Simulation summary

Within ωB97M-V/C-PCM//B3LYP-D4, the aqueous cleavage of the Si-N bond of Si(OH)3-N(CH3)2 (a cluster model of SiCN) by water (helped by H3PO4) (3 further explicit waters, etchant at 1 mol/L, associative path) (remark: this method missed its lab check; ωB97M-V's Si-N barriers are far below those from measured etch rates) is found to have a ΔG‡(25 °C, largest rise from reactants or any earlier minimum, incl. off-path) of 37.3 kJ/mol and a log₁₀(k_TST/s⁻¹) per bond (25 °C, [etchant] = 1 M) of 6.3.